compound	case	method	remark	log10 of the net rate per site in s⁻¹, ignoring competing reactions (150 °C)	log10 of the net rate per site in s⁻¹, ignoring competing reactions (250 °C)	log10 of the net rate per site in s⁻¹, ignoring competing reactions (350 °C)
non-crystalline SiO₂ with 4.1 surface OH groups per square nanometer	reaction O-H* + Ru(chd)(CO)3 → O-Ru(CO)3(chd·H)* (Ru(chd)(CO)3 = tricarbonyl(1,3-cyclohexadiene)ruthenium) at a full inhibitor layer of trimethoxy(propyl)silane (bound by Si(nPr)(OMe)3 + H* → SiC5H13O2* + CH4O; 2.8 per nm²), 10 Pa gas pressure, 1.45 nm² cell	transition-state theory on ωB97M-V//r2SCAN+rVV10	not checked against measurements; from a constrained structure, not a true saddle; one patch of a glass that a learned potential made; the final products' energy is unknown; the slab has a lower form; with estimated vibrations	-62.5	-50.9	-43.0